| crystal | space group | case | functional | remark | result |
|---|---|---|---|---|---|
| triclinic C₄H₄GaI₃N₂ | P1̄ | (001)-plane biaxial strain: +1.6%, cell clamped out of plane | GLLB-SC | - | theoretical energy gap 3.82 eV |
| triclinic As₃SeS₂Cl₃ | P1 | P1-ordered, unlike-pair fraction 53% | HSE06+D3(BJ) | doubtful: it includes the strain energy of another functional's geometry | energy difference ΔE with respect to the R3 ordered configuration -10.76 meV atom⁻¹ |
| tetragonal rhodium zinc phosphide (Rh₄Zn₃P) | I4/mmm | - | GGA-PBEsol | - | B0 213 GPa |
| trigonal thallium lithium chromium hydride (Tl₂LiCrH₆) | P3̄m1 | - | WC | without LO-TO splitting | highest optical phonon frequency at Γ 1505 cm-1 |
| chalcostibite copper antimony disulfide | - | - | r²SCAN | doubtful | effective mass of electrons 0.37 m0 |
| Rb4SnPb3Br12 | I4/m | - | HSE03 | - | theoretical energy gap 2.03 eV |
| rhombohedral MgSnSi₂O₆ | R3̄ | R3-ordered, unlike-pair fraction 75% | rev-vdW-DF2 | - | effective mass of electrons 1.16 m0 |
| orthorhombic Al₃PAs₂ | Immm | - | HSE | - | density of states N(E) averaged over approximately EF ± 0.2 eV 0.269 states/eV per atom |
| rhombohedral Pb₇S₃SeTe₃ | R3m | - | TM | - | theoretical energy gap 0.41 eV |
| rhombohedral intermetallic Pd₄Ag | R3̄m | +2% [112̄0] uniaxial strain | PET-OMAD-S (machine-learned potential) | - | E(ε) − E(0) 1.831 meV atom⁻¹; uniaxial stress σ (positive in tension) 1.885 GPa |
| orthorhombic intermetallic Pd₄Ag₅ | Immm | - | r²SCAN | - | volume per atom 16.1 Å3/atom |
| orthorhombic intermetallic Ir₂Rh₄Al₃Ga₃ | Pmmm | uniaxially strained by +2.4% along [100], zero transverse strain | HSE | - | E(ε) − E(0) 8.361 meV atom⁻¹; uniaxial stress σ (positive in tension) 7.432 GPa |
| La2As | I4/mmm | - | MACE-MPA-0 (machine-learned potential) | - | volume per atom 28.6 Å3/atom |
| YPb2 | I41/amd | - | DFT-LDA | - | density of states N(E) averaged over approximately EF ± 0.2 eV 0.581 states/eV per atom |
| Co2PtGeSi2 | P4/mmm | - | DFT-LDA | doubtful: it includes the strain energy of another functional's geometry | E_f -0.29 eV/atom |
| trigonal VSeTe | P3m1 | - | r²SCAN | - | magnetization M 0.40 μB per atom |
| trigonal Pb₂H₃I | P3̄m1 | - | revTPSS | - | density of states N(E) averaged over approximately EF ± 0.2 eV 0.029 states/eV per atom |
| RbAgC2 | P42/mmc | - | PET-OMAD-S (machine-learned potential) | - | volume per atom 26.6 Å3/atom |
| alpha-UCdO₄ | - | (0001)-plane biaxial strain: +4.5%, cell clamped out of plane | MACE-MPA-0+D3(BJ) (machine-learned potential) | - | E(ε) − E(0) 50.81 meV atom⁻¹; direction-averaged in-plane stress σip (positive for tension) 12.25 GPa |
| hexagonal intermetallic ScTiNi₄Al₂ | P6̄m2 | - | GGA-PBEsol | - | elastic stiffness constant C33 216.0 GPa; elastic stiffness constant C44 39.83 GPa; Poisson's ratio (Voigt–Reuss–Hill average) 0.340; vL (polycrystal) 6.100 km s⁻¹; shear sound speed (polycrystalline) 3.003 km s⁻¹; elastic Debye temperature θD 421.3 K |
| bismuth iridate pyrochlore | - | -1.5% (111) biaxial strain | DFT-LDA | - | density of states N(E) averaged over approximately EF ± 0.4 eV 0.336 states/eV per atom |
| orthorhombic zirconium cobalt silicide (ZrCoSi₃) | Cmmm | - | PET-OMat-S (machine-learned potential) | - | volume per atom 15.1 Å3/atom |
| orthorhombic ordered PbGe₀.₇₅Sn₀.₂₅ | Cmm2 | +1% (100) biaxial strain | PET-OMat-S (machine-learned potential) | doubtful: it relaxed to a cell whose proportions differ from the given one's by over 8% | E(ε) − E(0) 1.171 meV atom⁻¹; direction-averaged in-plane stress σip (positive for tension) 0.540 GPa |
| Sc3BiS2 | Immm | - | r²SCAN | - | E_f -1.57 eV/atom |